First-principles data

crystal, space group, method, result
Zr6GeAs3P2, C2/m, r2SCAN, elastic constant (C46) -19.7 GPa
Ca6Pd5Zn, Immm, r2SCAN, field gradient Vzz (Zn) -1.28 ×10²¹ V/m²; field gradient's asymmetry (Zn) 0.43; quadrupole coupling size (Zn) 3.77 MHz; highest NQR line (Zn) 1.10 MHz
copper chromium rhodium selenide (CuCrRhSe4), Imma, r2SCAN, plasma frequency 1.81 eV; rms Fermi velocity 2.44 ×10⁵ m/s; resistivity times mean free path 39.4 ×10⁻¹⁶ Ω m²; lowest plasma frequency 1.71 eV; highest plasma frequency 1.98 eV; resistivity times mean free path along best axis 33.0 ×10⁻¹⁶ Ω m²
PdPt4Sb, P-1, r2SCAN, mean Bader basin volume (Pd) 14.4 Å³; mean Bader basin volume (Pt) 16.9 Å³; mean Bader basin volume (Sb) 15.1 Å³
intermetallic Ti3Fe8In, R3m, r2SCAN, "electrons per atom (filled shells, Ti 3d) 2.9; band centre from the Fermi level (filled shells, Ti 3d) -1.92 eV; electrons per atom (filled shells, Fe 3d) 6.8; band centre from the Fermi level (filled shells, Fe 3d) -2.55 eV; electrons per atom (filled shells, In 5s) 1.3; band centre from the Fermi level (filled shells, In 5s) -6.74 eV"
intermetallic Sc2Ru2In, Immm, r2SCAN, unscreened plasma energy of free electrons 3.91 eV; least unscreened plasma energy over polarisations 3.50 eV; lowest plasmon 14.11 eV; plasmonic quality −ε1/ε2 at 633 nm 0.06; sunlight absorbed by an opaque piece 42 %; daylight through a 10 nm film 21 %
Ni2Ga2Ge, P-3m1, r2SCAN, absorption of a small sphere in water (400 to 700 nm) 15 μm²/μm³; absorption of a small sphere in water (700 to 1350 nm) 5.1 μm²/μm³
nickel gallium arsenide (Ni14GaAs), P4/mmm, r2SCAN, mean Bader basin volume (Ni) 10.6 Å³; mean Bader basin volume (Ga) 11.0 Å³; mean Bader basin volume (As) 13.9 Å³
CaMg2Bi2, P-3m1, r2SCAN + spin-orbit coupling, valence spin splitting 0.00 meV; valence spin splitting coefficient α 0.00 eV Å; conduction spin splitting 0.00 meV; conduction spin splitting coefficient α 0.00 eV Å
rubidium cerium niobium oxide (Rb3CeNb2O8), P-3m1, r2SCAN+U, site moments (Ce) 0.95 μB
calcium tin nitride (Ca7Sn3N2), Cmmm, r2SCAN, wavelength (dip in reflectance) 690 nm; reflectance (dip in reflectance) 34 %
hafnium zirconium cobalt antimonide (HfZrCo2Sb2), Pm, r2SCAN, elastic constant (C11) 262 GPa; elastic constant (C12) 110 GPa; elastic constant (C13) 75.6 GPa; elastic constant (C22) 263 GPa; elastic constant (C23) 75.7 GPa; elastic constant (C33) 297 GPa